HSE06 hybrid DFT predicts that arsenic at an interstitial site in InN (indium nitride) has a minimum As–N interatomic distance in charge state +3 of 1.88 Å.
r²SCAN-D4//ωB97X-D3(BJ) gives the gas-phase dissociative electron attachment e⁻ + Zn(dmae)2 → Zn(dmae)⁻ (rearranged) + dmae (dmae: 2-dimethylaminoethoxo) (remark: not checked against measurements) an E_th (thermochemical, 0 K) of 2.70 eV.
LAK on r²SCAN geometries predicts that an In atom (bonded to 5 O; 3.07 Å from the defect) at interstitial H (charge -1; as a hydroxyl; nearest metals Ga at 2.3 Å, In at 2.5 Å, In at 2.8 Å, In at 3.1 Å and In at 3.4 Å) in amorphous In-Ga mixed oxide with a molar In-to-Ga ratio of 1:1 (remark: such values missed their lab check, which had only other elements; a learned potential made the glass; metals trap two of the electrons, and in HSE06 such forms are almost never as stable as charge +1; includes a lasting rearrangement of the glass) has an indium-115 quadrupolar coupling C_Q of -323 MHz.
r²SCAN+rVV10 predicts that layered hexagonal AlN with buckling suppressed by constraint (clamped to the wurtzite phase's (0001) plane at +3% biaxial strain) (remark: not checked against measurements) has a total energy relative to the wurtzite-structure film of 212.6 meV per formula unit.
r2SCAN meta-GGA gives a Ga atom (bonded to 4 O; to 5 O without the defect; 3.04 Å from the defect) at interstitial H (charge -1; as a hydroxyl; nearest metals Zn at 2.5 Å, In at 2.7 Å, Ga at 2.7 Å, Ga at 2.9 Å and Ga at 3.0 Å) in amorphous In-Ga-Zn oxide (In:Ga:Zn = 2:1:2) (remark: not checked against measurements; a learned potential made the glass; it may ionize in a larger cell; metals trap two of the electrons, and in HSE06 such forms are almost never as stable as charge +1; includes a lasting rearrangement of the glass; without the cell's charged background, about 0.2 eV higher per unit of positive charge; with the core hole its sign may differ) a Ga 1s binding energy shift without final-state effects, relative to the Ga average in the defect-free film of 0.72 eV and an initial-state gallium 1s core-electron binding energy minus that of the same atom without the defect of 0.52 eV.
LDA on r²SCAN+rVV10 geometries gives Y substituting for Hf at the 180° domain wall on (110) in ferroelectric orthorhombic (Pca2_1) Hf₀.₅Zr₀.₅O₂ (with the tetragonal pattern reversed and the polar layers in register, cations ordered in planes that alternate along c, charge -1, defect at (0.5, 0.5, 0) of the non-polar parent's cell, one defect per 74 Å² of wall, wall moving with oxygen crossing the cation plane) (remark: not checked against measurements; depends on the cell's width; uncorrected for its images' field, which can attract the wall) an activation energy of the single wall step that crosses the defect, taken in the easier direction of 0.178 eV, an E_b (wall step through the defect, harder direction) of 0.348 eV, a highest overall energy barrier for domain-wall motion past the defect in the easier direction of 0.387 eV and a highest overall energy barrier for domain-wall motion past the defect in the harder direction of 0.401 eV.
r²SCAN+rVV10 on rescaled rev-vdW-DF2 geometries gives S_Ni in NiAl(110) (Al/Ni-terminated, site depth 4.2 Å) (remark: the same calculation in rev-vdW-DF2 missed its lab check on pure metals) a substitution energy with S referenced to gas-phase H₂S minus H₂ and Ni to ferromagnetic bulk Ni of 2.81 eV.
RPBE//rev-vdW-DF2 gives CH₃O adlayer on the Pt(111) surface (1.29 nm² cell) an E_f/adsorbate (mean) at 0.8 per nm², gas references CH₄, H₂O and H₂ of 2.49 eV, an E_f/adsorbate (mean) at 3.1 per nm², gas references CH₄, H₂O and H₂ of 2.38 eV, an E_f/adsorbate (mean) at 4.7 per nm², gas references CH₄, H₂O and H₂ of 2.39 eV, an E_f/adsorbate (mean) at 6.2 per nm², gas references CH₄, H₂O and H₂ of 2.42 eV, an E_f/adsorbate (mean) at 7.8 per nm², gas references CH₄, H₂O and H₂ of 2.58 eV and an E_f/adsorbate (mean) at 8.6 per nm², gas references CH₄, H₂O and H₂ of 2.71 eV.
r2SCAN meta-GGA predicts that copper at the zirconium position in monoclinic zirconium dioxide (#14) (in its lowest form at each charge) (remark: the spin is unsure; not checked against measurements) has a trace of the relaxation volume tensor for q = -1, E_F at the VBM of -1.6 Å³, a V_rel (q = -1, E_F = CBM) of -1.7 Å³, a strain derivative of the defect formation energy, dE_f/dε, for biaxial tension in the (001) plane, q = -1, E_F at the VBM of -18 meV/% and a strain derivative of the defect formation energy under uniaxial tension along [100], charge state -1, Fermi level at the VBM of 4 meV/%.
scalar-relativistic PBE0 gives a neutral Co atom interacting with a neutral Ru atom in vacuum (lowest electronic state found, relative to the separate atoms) (remark: not checked against measurements) a potential energy of interaction with the atoms 1.3 Å apart of 20.85 eV, a potential energy of interaction with the atoms 1.4 Å apart of 11.78 eV, a potential energy of interaction with the atoms 1.5 Å apart of 6.493 eV, a potential energy of interaction with the atoms 1.6 Å apart of 3.237 eV, a potential energy of interaction with the atoms 1.8 Å apart of -0.374 eV and a potential energy of interaction with the atoms 2 Å apart of -1.560 eV.
CCSD(T)//ωB97X-D3(BJ) gives the gas-phase dissociation GaH(OiPr) → GaH + OiPr (remark: not checked against measurements) a BDE(0 K) of 2.44 eV.
r²SCAN ΔSCF on r²SCAN+rVV10 geometries predicts that a Si atom (in Cl2Si; bonded to 2 Cl, and to 2 Si of the surface) of reacted SiCl2 (inserted into a surface Si-Si bond) on Si(100)-(2×1):H with H–Si–Si–H dimers (coverage 0.85 per nm²) (remark: not checked against measurements; other products may be lower) has a ΔBE(Si 2p3/2) vs. gas-phase SiCl₂ (reference Si bonded to 2 Cl) of -3.51 eV, a Si 2p3/2 initial-state shift vs. Si bound to 2 Cl in SiCl₂(g) of -0.56 eV and an electronic relaxation part of the silicon 2p3/2 XPS shift, referenced to Si attached to 2 Cl in SiCl₂ vapour of -2.95 eV.
r²SCAN+rVV10 predicts that the reaction PH2(tBu) → C4H10P* + H* (by P-H scission, with the H going to the surface's O, opening one of the surface's Si-O bonds; PH2(tBu) = (tert-butyl)phosphine) on a-SiO₂ in the dried state (surface concentration of free OH: 1.4/nm²) with Si sites that are strained and exposed (1.45 nm² cell) (remark: one patch of a glass that a learned potential made; the slab has a lower form) has a d_TS(H–O) of the bond formed in the reaction of 1.60 Å, a d_TS(P–Si) of the bond formed in the reaction of 2.25 Å, a P–H separation at the saddle point for the bond that breaks of 1.46 Å, an O–Si separation at the saddle point for the bond that breaks of 2.84 Å, a lower limit on the imaginary-mode wavenumber at the TS of 693 cm-1 and a ΔE_ZPE of the transition state with respect to the isolated reactants of 0.00 eV.
r2SCAN meta-GGA gives lithium at the tin position in tetragonal rutile tin dioxide a minimum Li–O interatomic distance in charge state -1 of 2.05 Å, a displacement of Li from the lattice site in charge state -1 of 0.01 Å, a minimum Li–O interatomic distance in charge state -2 of 2.05 Å, a displacement of Li from the lattice site in charge state -2 of 0.01 Å, a minimum Li–O interatomic distance in charge state -3 of 2.07 Å and a displacement of Li from the lattice site in charge state -3 of 0.02 Å.
DFT-LDA predicts that barium-doped HfO₂, antipolar orthorhombic phase (Pbca), 3.12% of cation sites doped, 1.56% of oxygen sites vacant as compensation (clamped to the polar phase's (001) plane at -2% biaxial strain, in its own lowest orientation, one quasi-random Hf31BaO63 cell) (remark: not checked against measurements) has a relative energy with respect to the ferroelectric Pca2_1 film of -48.1 meV per formula unit.
DD-PBE0 on HSE06 geometries gives phosphorus at the silicon position in sinoite (disilicon dinitride oxide) (charge 0, spin 1/2, about C1 symmetry) (remark: this charge is never the stable one) a net unpaired spin on all nitrogen atoms combined of 0.30 electrons, a net unpaired spin on all oxygen atoms combined of 0.19 electrons, a net unpaired spin on all phosphorus atoms combined of 0.47 electrons and a net unpaired spin on all silicon atoms combined of 0.05 electrons.
r²SCAN+rVV10 predicts that an adsorbed antimony cluster of 3 atoms on clean TiN(100) (lowest form found, unreacted with the surface) (remark: this method missed its lab check) has a cluster binding energy per atom vs. separated adatoms on the surface (positive = bound) of 0.14 eV, a reaction energy for cluster(N) → cluster(N−1) + isolated adatom, all adsorbed of 0.71 eV and an E_b/n relative to isolated gas-phase atoms (positive = bound) of 2.82 eV.
r2SCAN meta-GGA predicts that an O atom (bonded to 3 In and 1 Ga; 3.95 Å from the defect) at interstitial H (charge -1; as a hydroxyl; nearest metals Ga at 2.4 Å, Zn at 2.6 Å, In at 2.7 Å, Ga at 2.8 Å and In at 2.9 Å) in amorphous In-Ga-Zn-O (In:Ga:Zn = 3:2:1) (remark: such values missed their lab check; a learned potential made the glass; it may ionize in a larger cell; metals trap two of the electrons, and in HSE06 such forms are almost never as stable as charge +1) has a nuclear quadrupole coupling constant C_Q of ¹⁷O of 2.46 MHz and a quadrupolar asymmetry parameter η_Q of 0.80.
r2SCAN meta-GGA gives an In atom (bonded to 5 O; 3.93 Å from the defect) at an O vacancy holding one H (charge -1; as H on metal; the missing O was bonded to 1 In, 1 Ga and 1 Zn; nearest metals Ga at 1.4 Å, In at 1.8 Å, Zn at 2.2 Å, In at 3.2 Å and Zn at 3.3 Å) in amorphous In-Ga-Zn oxide (In:Ga:Zn = 4:2:3) (remark: such values missed their lab check, which had only other elements; a learned potential made the glass; it may ionize in a larger cell; metals trap two of the electrons, and in HSE06 such forms are almost never as stable as charge +1) an indium-115 quadrupolar coupling C_Q of -246 MHz and a quadrupolar asymmetry parameter η_Q of 0.50.
r²SCAN+rVV10 predicts that GaMe3 adsorbed on bare Cu2O(111) (coverage 0.81 per nm², intact) (remark: partly dissociated, with a bond stretched by over 18%; at best metastable, as a reacted form is lower in r2SCAN+rVV10) has a shortest Ga(adsorbate)-Cu(surface) bond length of 2.59 Å, a shortest Ga(adsorbate)-O(surface) bond length of 2.04 Å, a shortest C(adsorbate)-Cu(surface) bond length of 1.93 Å and a largest Ga-C bond length change, adsorbed minus free molecule of 0.408 Å.
PBEsol (partly with r²SCAN force constants) + T-matrix predicts that selenium at the nitrogen position in β-silicon nitride (#176) (2c (on the threefold axis) N site, charge +1) (remark: not checked against measurements; the defect's scattering is probably a little low; a weak resonance can come from the cell's size; this method makes the pure crystal's conductivity far too high) has a frequency of resonant phonon scattering of 3.3 THz.
B2GP-PLYP-D3(BJ)//ωB97X-D3(BJ) gives the dissociative (e,2e) ionization of gas-phase B(NH₃) to NH₃⁺ and neutral B (remark: not checked against measurements; the neutral has a lower form) an E_th (thermochemical, 0 K) of 10.56 eV.
HSE06 on r²SCAN geometries predicts that an O atom (bonded to 3 Ga; 2.85 Å from the defect) at an O vacancy holding one H (charge +1; as H on metal; the missing O was bonded to 2 In and 2 Zn; nearest metals Zn at 1.8 Å, In at 2.2 Å, Zn at 2.6 Å, In at 3.1 Å and Ga at 3.1 Å) in amorphous In-Ga-Zn oxide (In:Ga:Zn = 3:1:1) (remark: such values missed their lab check; a learned potential made the glass) has a nuclear quadrupole coupling constant C_Q of ¹⁷O of 6.22 MHz.
r²SCAN on r²SCAN+rVV10 geometries predicts that a surface O atom (bonded to H and 2 Hf, and to Si of the adsorbate; 1.8 Å below the adsorbate-free surface's top heavy atom) beside intact adsorbed Si(OEt)4 on HfO₂ (amorphous, 6.7 surface OH per nm²) (coverage 0.84 per nm²) (remark: one small patch, and a learned potential made the glass; a bond of the surface opens) has a ground-state partial charge on O from Bader analysis of -1.40 e and a Bader charge on core-ionised O, counting the hole's positive charge of -0.92 e.